OH-terminated amorphous SiO2 (4.1 OH nm⁻²), reaction O-H* + AlMe3 → O-AlMe2* + CH4 (AlMe3 = trimethylaluminium) at a full inhibitor layer of (dimethylamino)trimethylsilane (bound by SiMe3(NMe2) + H* → SiC3H9* + C2H7N; 2.8 per nm²), slab cell with a surface area of 1.45 nm²
functional: r2SCAN+rVV10
remark: one patch of a glass that a learned potential made; the slab has a lower form
H–C distance between the reacting atoms in the transition state: 1.51 Å
Al–O distance between the reacting atoms in the transition state: 2.01 Å
O–H distance between the reacting atoms in the transition state: 1.12 Å
Al–C distance between the reacting atoms in the transition state: 2.08 Å